Crystal  Space group  System  Theory  Result
monoclinic MoSTe  Cm, #8  +1.5% uniaxial strain along [010]  LDA  calculated energy band gap 0.7 eV
wolframite-type gallium orthotantalate  -  -1% uniaxial strain along [100]  r2SCAN  distance from Ga to its farthest first-shell neighbor 2.038 Å; average lateral strain 0.360 %